DFT results

F4KTlZn (space group I4mm) by r²SCAN -> conduction-band density-of-states effective mass 3.2 mₑ, conduction-band effective DOS at 300 K 1.5e+20 per cm³, energy separation to the next conduction band 1.57 eV, effective hole mass 1.6 mₑ, hole density-of-states effective mass 5.8 mₑ, effective density of states in the valence band at 300 K 3.5e+20 per cm³
AuCaPSr (space group F-43m) by r²SCAN -> conduction-band density-of-states effective mass 1.3 mₑ, conduction-band effective DOS at 300 K 3.6e+19 per cm³, energy separation to the next conduction band 1.16 eV, effective hole mass 0.20 mₑ, hole density-of-states effective mass 0.77 mₑ, effective density of states in the valence band at 300 K 1.7e+19 per cm³
LiScSe2 (space group R-3m) by r²SCAN -> conduction-band density-of-states effective mass 1.7 mₑ, conduction-band effective DOS at 300 K 5.3e+19 per cm³, energy separation to the next conduction band 1.58 eV, effective hole mass 0.58 mₑ, hole density-of-states effective mass 1.4 mₑ, effective density of states in the valence band at 300 K 4.3e+19 per cm³
IrO6PtSr (space group P312) by r²SCAN -> conduction-band density-of-states effective mass 6.2 mₑ, conduction-band effective DOS at 300 K 3.9e+20 per cm³, splitting between the lowest CB and the next like-spin CB 0.24 eV, effective hole mass 3.4 mₑ, hole density-of-states effective mass 6.4 mₑ, effective density of states in the valence band at 300 K 4e+20 per cm³
TlBS3 (space group P21/c) by r²SCAN -> conduction-band density-of-states effective mass 0.98 mₑ, conduction-band effective DOS at 300 K 2.4e+19 per cm³, energy separation to the next conduction band 0.11 eV, effective hole mass 1.6 mₑ, hole density-of-states effective mass 1.8 mₑ, effective density of states in the valence band at 300 K 6e+19 per cm³
MgSe2 (space group C2/m) by r²SCAN+rVV10 -> conduction-band density-of-states effective mass 0.14 mₑ, conduction-band effective DOS at 300 K 1.4e+18 per cm³, energy separation to the next conduction band 2.84 eV, effective hole mass 0.28 mₑ, hole density-of-states effective mass 0.94 mₑ, effective density of states in the valence band at 300 K 2.3e+19 per cm³
ZnGe2F6 (space group C2/c) by r²SCAN -> conduction-band density-of-states effective mass 2.8 mₑ, conduction-band effective DOS at 300 K 1.2e+20 per cm³, energy separation to the next conduction band 0.31 eV, effective hole mass 4.4 mₑ, hole density-of-states effective mass 7.0 mₑ, effective density of states in the valence band at 300 K 4.7e+20 per cm³
Zn2MnV3O8 (space group C2/m) by r²SCAN+U -> conduction-band density-of-states effective mass 1.3 mₑ, conduction-band effective DOS at 300 K 3.6e+19 per cm³, splitting between the lowest CB and the next like-spin CB 0.73 eV, separation between the spin-up and spin-down conduction band minima 0.34 eV, effective hole mass 2.8 mₑ, hole density-of-states effective mass 4.6 mₑ
ClPRa2 (space group R-3m) by r²SCAN+rVV10 -> conduction-band density-of-states effective mass 1.1 mₑ, conduction-band effective DOS at 300 K 3.1e+19 per cm³, energy separation to the next conduction band 2.17 eV, effective hole mass 6.4 mₑ, hole density-of-states effective mass 16 mₑ, effective density of states in the valence band at 300 K 1.6e+21 per cm³
riotintoite (Al(SO4)(OH)·3H2O) by r²SCAN+rVV10 -> conduction-band density-of-states effective mass 0.52 mₑ, conduction-band effective DOS at 300 K 9.4e+18 per cm³, energy separation to the next conduction band 2.41 eV, effective hole mass 21 mₑ, hole density-of-states effective mass 22 mₑ, effective density of states in the valence band at 300 K 2.5e+21 per cm³
Na2PdTe2 (space group Cmc21) by r²SCAN+rVV10 -> conduction-band density-of-states effective mass 1.9 mₑ, conduction-band effective DOS at 300 K 6.7e+19 per cm³, energy separation to the next conduction band 0.24 eV, effective hole mass 0.87 mₑ, hole density-of-states effective mass 1.3 mₑ, effective density of states in the valence band at 300 K 3.6e+19 per cm³
Cl5KPb2 (space group P2_1/c) by r²SCAN+rVV10 -> conduction-band density-of-states effective mass 3.3 mₑ, conduction-band effective DOS at 300 K 1.5e+20 per cm³, energy separation to the next conduction band 0.00 eV, effective hole mass 2.3 mₑ, hole density-of-states effective mass 3.2 mₑ, effective density of states in the valence band at 300 K 1.4e+20 per cm³
BiO6RhSr3 (space group R-3c) by r²SCAN -> conduction-band density-of-states effective mass 12 mₑ, conduction-band effective DOS at 300 K 1.1e+21 per cm³, energy separation to the next conduction band 0.00 eV, effective hole mass 2.4 mₑ, hole density-of-states effective mass 4.3 mₑ, effective density of states in the valence band at 300 K 2.2e+20 per cm³
SrNi(PO4)2 (space group C2/m) by r²SCAN+U -> conduction-band density-of-states effective mass 5.4 mₑ, conduction-band effective DOS at 300 K 3.1e+20 per cm³, energy separation to the next conduction band 0.43 eV, effective hole mass 4.9 mₑ, hole density-of-states effective mass 11 mₑ, effective density of states in the valence band at 300 K 9.3e+20 per cm³
AlF6LiV (space group P-31c) by r²SCAN+U -> conduction-band density-of-states effective mass 0.62 mₑ, conduction-band effective DOS at 300 K 1.2e+19 per cm³, splitting between the lowest CB and the next like-spin CB 0.38 eV, hole density-of-states effective mass 49 mₑ, effective density of states in the valence band at 300 K 8.6e+21 per cm³, valence-band separation Ev1 − Ev2 within the VBM spin channel 0.00 eV
K3TiCl6 (space group P21/c) by r²SCAN+U+rVV10 -> conduction-band density-of-states effective mass 8.5 mₑ, conduction-band effective DOS at 300 K 6.2e+20 per cm³, splitting between the lowest CB and the next like-spin CB 0.00 eV, separation between the spin-up and spin-down conduction band minima 0.61 eV, effective hole mass 25 mₑ, hole density-of-states effective mass 7.9 mₑ